r²SCAN+rVV10 run on single Mo atom adsorbed on the Cu(100) surface at 1/4 ML N coverage (remark: this method missed its lab check on metal adatoms; the adatom is metastable, as it's lower once it enters or rearranges the surface; the added element's arrangement is assumed) finished: adsorption energy referenced to the isolated gas-phase atom (negative if bound) = -4.739 eV
r²SCAN+rVV10 run on single Ru adatom on one pseudomorphic layer of Pd grown on W(110) (remark: this method missed its lab check on metal adatoms; the added element's arrangement is assumed) finished: adsorption energy referenced to the isolated gas-phase atom (negative if bound) = -3.596 eV
PBEsol run on single W adatom on Ru(0001) with both in-plane lattice constants reduced by 3% (remark: the same calculation in r2SCAN+rVV10 missed its lab check on metal adatoms) finished: adsorption energy referenced to the isolated gas-phase atom (negative if bound) = -7.354 eV
r²SCAN+rVV10 run on isolated Cu adatom on Ta(110) with 25% Mo in the top layer (remark: this method missed its lab check on metal adatoms; the program warned about an electronic state; the added element's arrangement is assumed) finished: adsorption energy referenced to the isolated gas-phase atom (negative if bound) = -4.007 eV
HSE06+D3(BJ)//r²SCAN+rVV10 run on single V adatom supported on a MoS2 monolayer sheet (remark: the same calculation in r2SCAN+rVV10 missed its lab check on metal adatoms) finished: adsorption energy referenced to the isolated gas-phase atom (negative if bound) = -2.173 eV
RPBE run on single Ru adatom on Mo(110) with both in-plane lattice constants reduced by 3% (remark: the same calculation in r2SCAN+rVV10 missed its lab check on metal adatoms) finished: adsorption energy referenced to the isolated gas-phase atom (negative if bound) = -5.741 eV
RPBE run on single Co_ad on TiN(111) + 1 ML O (adlayer at the next N lattice positions) (remark: the same calculation in r2SCAN+rVV10 missed its lab check on metal adatoms; an idealized termination) finished: adsorption energy referenced to the isolated gas-phase atom (negative if bound) = -2.074 eV
r²SCAN+rVV10 run on single Ti atom adsorbed on Pt(111) (remark: this method missed its lab check on metal adatoms; the program warned about an electronic state) finished: adsorption energy referenced to the isolated gas-phase atom (negative if bound) = -6.652 eV
r²SCAN+rVV10 run on single Ir adatom on a pseudomorphic two-layer Cu film on Ir(111) (remark: this method missed its lab check on metal adatoms; the adatom is metastable, as it's lower once it enters or rearranges the surface; it's partly embedded in the top layer; the program warned about an electronic state; the added element's arrangement is assumed) finished: adsorption energy referenced to the isolated gas-phase atom (negative if bound) = -5.034 eV
RPBE run on one Co adatom on Co(0001) with substitutional Cu at x = 0.25 in the first atomic layer (remark: the same calculation in r2SCAN+rVV10 missed its lab check on metal adatoms; the added element's arrangement is assumed) finished: adsorption energy referenced to the isolated gas-phase atom (negative if bound) = -3.394 eV